formula & system & method & quadrupole coupling eQVzz/h of ²⁵Mg [MHz] & net spin on the atom (in its Voronoi cell) [electrons] \\
\hline
MgO (magnesium oxide) & (Ga_Mg–N_O) defect complex, charge +1, spin 1/2, about C2v symmetry, nucleus: Mg with 5 O at 2.08 to 2.11 Å and 1 N at 2.22 Å, 2.22 Å from the atom with the most spin & r²SCAN on HSE06 geometries & 0.59 & -0.004 \\